Calculated properties

We ran binary-encounter-Bethe (BEB) theory on G0W0 levels//ωB97X-D3(BJ) on gaseous Ba(OH)2 (name: dihydroxobarium) (remark: not checked against measurements; too low, as an outer core shell is left out) and found that its incident electron energy at maximum ionization cross section is 70 eV.